First-principles data

formula	system	theory	remark	result
amorphous Al2O3 on amorphous InGaZnO4	Ga atom (bonded to 4 O at 1.86 to 1.93 Å and 1 F at 1.91 Å; bonded to the added F; 0.8 Å into the amorphous InGaZnO4 from the interface) at an O vacancy with added F (charge +1; 2.3 Å into the amorphous InGaZnO4 from the interface) in a stack	r²SCAN ΔSCF on HSE06 geometries	atoms' shifts narrowly missed their lab check; one small model of the interface	Ga 2p XPS peak shift toward higher binding energy from the average position inside the amorphous InGaZnO4 before the defect is introduced 0.50 eV
ZrO2 (polar orthorhombic Pca2₁) doped with Bi on 18.8% of the cation sublattice and charge-balanced by vacancies on 4.69% of O sites	zero pressure, single Zr26Bi6O61 SQS realization, uniform (no nucleation or domain walls) switching through the tetragonal phase	HSE06 on r²SCAN+rVV10 geometries	not checked against measurements; a more distorted form of the stress-free polar phase is lower; the tetragonal structure is distorted; the reversed state isn't stable	Eb to reach the tetragonal phase 26.0 meV per formula unit
an isolated pair of neutral Be and Sr atoms	lowest electronic state found, positive if the Sr end is positive	scalar-relativistic r²SCAN	-	dipole at 0.35 Å internuclear separation -0.49 D; dipole at 0.4 Å internuclear separation -0.59 D; dipole at 0.45 Å internuclear separation -0.49 D; dipole at 0.5 Å internuclear separation -0.33 D; dipole at 0.6 Å internuclear separation -0.04 D; dipole at 0.7 Å internuclear separation 3.05 D
(001) face of silicon (2×1 structure, rest of the surface covered with H)	band of the bend of GeH bonded to Cl and two Si (the lower in wavenumber of 2 such; one mode per cell) at the reacting site before the step Cl* + H* → HCl(g) (with one atom from each of two neighbouring top atoms that aren't dimerised (GeH-Cl and GeH-H); each site atom also has an outer H), cell area 2.4 nm²	r²SCAN+rVV10	-	ω_harm 598 cm-1; vibrational wavenumber in the harmonic approximation with hydrogen exchanged for deuterium 427 cm-1